{"compound": "Sc2AsN", "space_group": "P4/mmm", "method": "r2SCAN", "near-Fermi-level density of states (DOS, window half-width ≈ 0.4 eV) [states/eV per atom]": 0.072}
{"compound": "BiTaO4", "space_group": "Cm", "method": "WC", "remark": "doubtful: it includes the strain energy of another functional's geometry", "formation enthalpy [eV atom⁻¹]": -2.18}